We ran LAK on r2SCAN geometries on an H atom (of a hydroxyl; nearest O at 1.011 and 1.62 Å; its O has Ga at 2.13 Å (which has 5 O), In at 2.24 Å (5 O), In at 2.36 Å (6 O), In at 2.57 Å (6 O)) at interstitial H (charge -1; as a hydroxyl; nearest metals Ga at 2.5 Å, In at 2.6 Å, In at 2.8 Å, In at 2.9 Å and In at 3.0 Å) in amorphous In-Ga oxide (In:Ga = 1:1) (remark: such values missed their lab check, which had only other elements; a learned potential made the glass; metals trap two of the electrons, and in HSE06 such forms are almost never as stable as charge +1; includes a lasting rearrangement of the glass) and found that its quadrupolar coupling C_Q(²H) is 0.167 MHz and its asymmetry parameter of the nuclear quadrupole interaction is 0.07. When the gas-phase dissociation ScBr2(NH2) → ScBr2 + NH2 is calculated with ωB97M-V//ωB97X-D3(BJ) (remark: not checked against measurements; unsure, as CCSD(T) disagrees), the bond dissociation energy (BDE) at 0 K is 4.26 eV. When an O atom (bonded to 2 In and 3 Zn; to 1 In and 3 Zn without the defect; 3.28 Å from the defect) at interstitial H (charge -1; as a hydroxyl; nearest metals Zn at 2.4 Å, Zn at 2.5 Å, Ga at 2.5 Å, Ga at 2.5 Å and In at 2.8 Å) in a-InGaZnO4 is calculated with HSE06 on r2SCAN geometries (remark: such values missed their lab check; a learned potential made the glass; metals trap two of the electrons, and in HSE06 such forms are almost never as stable as charge +1), the C_Q(¹⁷O) is 2.91 MHz. When substitutional tungsten on the gallium site in beta-gallia (C2/m, No. 12) (charge +3, on the Ga site with 6 O at 1.94 to 2.07 Å, atom: Ga with 6 O at 1.89 to 2.24 Å, 3.2 Å from the defect) is calculated with r2SCAN ΔSCF (remark: such values missed their lab check, which had only other elements), the Ga 2p core-level shift relative to the same site in the perfect crystal is 1.40 eV, the Ga 2p core-level binding energy shift relative to the average over Ga sites in the perfect crystal is 1.36 eV, the initial-state component of the gallium 2p XPS chemical shift, referenced to the same crystallographic site in the defect-free host is 1.47 eV and the final-state term of the Ga 2p CLS (referenced to the equivalent site in the defect-free bulk) is -0.07 eV. We ran r2SCAN-D4/SMD//B3LYP-D4 on aqueous-phase scission of the gallium–nitrogen bond in Ga(OH)2(H2O)-NH2 (a molecular model for GaN) by HCl (3 extra explicit H2O, [preassociated etchant] = 1 M, via initial coordination of the entering group to the metal) (remark: this method missed its lab check; the metal has fewer neighbors than in many solids, so may react far more easily than its film; the metal may hold too few waters; ωB97M-V's barriers on metals are below measured ones) and found that its activation free energy at 25 °C (largest rise from the reactants or any earlier minimum) is 37.8 kJ/mol and its log10 of the pseudo-first-order Eyring rate constant per bond in s⁻¹ at 25 °C and 1 mol/L preassociated etchant is 6.2. We ran PBE0-D3(BJ)//ωB97X-D3(BJ) on the MoF3Cl + F⁻ channel of DEA to gaseous MoF4Cl (remark: not checked against measurements) and found that its thermochemical threshold E_th(0 K) is 0.55 eV. We ran ωB97M-V//r2SCAN+rVV10 on an inhibitor layer of HCOOH (bound by HCOOH + OH* → CHO2* + H2O) on amorphous Al2O3 with 7.2 OH/nm² (1.11 nm² supercell) (remark: r2SCAN+rVV10 missed its lab check on layers' densities and losses; one patch of a glass that a learned potential made; sensitive to the site; the slab has a lower form) and found that its saturated surface coverage, with filling stopped when sites run out or the energy gain per further molecule is more than 0.8 eV below that of the first is 4.5 molecules per nm². We ran transition-state theory on rev-vdW-DF2//r2SCAN+rVV10 on tetrakis(ethylmethylamido)hafnium adsorbed on a full inhibitor layer of aniline (bound by aniline → C6H6N* + ½ H2; 2.0 per nm²) on bare (110) face of tungsten (1.48 nm² supercell) (remark: not checked against measurements; with estimated vibrations) and found that its Arrhenius activation energy for molecular desorption (250 °C) is 0.87 eV, its lg(k_des/s⁻¹), molecular desorption, T = 150 °C is 10.0 and its lg(k_des/s⁻¹), molecular desorption, T = 250 °C is 12.1. When SiH2Br adsorbed on Si-terminated tetragonal MoSi2(112) is calculated with rev-vdW-DF2 (remark: this method missed its lab check; some starts fell apart, so it may be short-lived), the formation energy referenced to gas-phase SiH4, HBr and H2 is -1.70 eV. When interstitial O near the a-Al2O3/a-InGa3Zn2O8 interface (0.9 Å into the amorphous InGa3Zn2O8 from interface 2, bonded to 1 Al + 1 In + 1 O at charge +2, bonded to 1 Ga + 1 In + 1 Zn at charge -2, Fermi level at the VBM of amorphous InGa3Zn2O8, against O2 molecules) is calculated with HSE06 hybrid DFT (remark: one site in one model; not converged with the cell's size; not checked against measurements), the defect formation energy in charge state +2 is -0.49 eV. When interstitial N in diamond cubic Si (Fd-3m) (net spin 1 μB at charge 0 and 0 μB at charge -1, in a metastable form at charge 0) is calculated with HISS, the mass-weighted atomic displacement between the relaxed 0 and -1 charge states is 1.73 amu^½ Å and the largest atomic displacement between the 0 and -1 charge states is 0.31 Å. We ran r2SCAN-D4//ωB97X-D3(BJ) on the gas-phase reaction CH3CH2OH + cyclo[OSiH2OSiH2OSiH2] → CH3CH2OSiH2OSiH2OSiH2OH (second reactant: a molecular model of a siloxane ring of three Si; surface modeled: silica) (remark: not checked against measurements) and found that its ΔH‡ (298 K, singlet path, vs. separated reactants) is 72.1 kJ/mol. When the etch step (*O)Si(CH3)3 + HF(g) + NH3(g) → *OH + NH3(g) + SiF(CH3)3(g) (HF breaking the last Si-O back bond, with NH3 as the proton's relay) on α-cristobalite SiO2(101) at a single-silanol coverage of 4.9 groups/nm² (1.63 nm² surface cell) is calculated with rev-vdW-DF2//r2SCAN+rVV10 (remark: not checked against measurements; other bonds change too), the reaction energy ΔE_r (free reactants → free products) is -0.03 eV, the energy change on forming the adsorbed products from the separated reactants is -1.14 eV and the E_des (both gaseous products together) is 1.11 eV. We ran harmonic transition-state theory on r2SCAN+rVV10//rev-vdW-DF2 on the Al-terminated γ-TiAl(110) surface reaction TiCl4* + Al(N(CH3)2)2* → TiCl3* + Al(N(CH3)2)2Cl* (remark: the same calculation in rev-vdW-DF2 missed its lab check on barriers; the energy of spin polarization is rev-vdW-DF2's; the program warned about an electronic state; close to its periodic image, so may depend on the cell's size; a lower minimum lies just before the saddle; the slab's lower magnetic state isn't used) and found that its lg(k_f/s⁻¹) at 200 °C, site-normalised, unit coverages is 7.5, its lg(k_f/s⁻¹) at 300 °C, site-normalised, unit coverages is 8.5 and its lg(k_f/s⁻¹) at 400 °C, site-normalised, unit coverages is 9.2. We ran ωB97M-V/C-PCM//B3LYP-D4 on TaO(OH)2-OTaO(OH)2 + NH2OH(aq) (Ta–O cleavage, attack via the etchant's O, Ta2O5 cluster model) (3 additional explicit H₂O, etchant at 1 mol L⁻¹, path starting with binding of the new group at the metal center) (remark: this method missed its lab check; the change with temperature is unreliable; the metal has fewer neighbors than in many solids, so may react far more easily than its film; the metal may hold too few waters; ωB97M-V's barriers on metals are below measured ones; forms with a further bridge, which can be much lower, were left out) and found that its log10 of the Eyring rate constant per bond (s⁻¹) at 80 °C and 1 M etchant is 1.5. When gaseous Hdmap (name: 1-dimethylamino-2-propanol) is calculated with r2SCAN-D4//ωB97X-D3(BJ) (remark: this method's mean absolute error is over its lab check's limit), the vertical IE is 8.36 eV.